| Compound | Symmetry | Case | Method | Remark | Result |
|---|---|---|---|---|---|
| substitutional Mg on the Ta site in amorphous Ta2N | - | averaged over sites | RPBE on r²SCAN geometries | not checked against measurements; a learned potential made the glass | substitution energy (against bulk Mg and bulk Ta) 0.77 eV |
| 3R-molybdenum(IV) sulfide | R3m | Si in an interstitial position | DD-RSH-CAM | a lower state may be missing; this method missed its lab check | transition level above valence band (+2/0) 1.03 eV; transition level below conduction band (+2/0) 0.36 eV |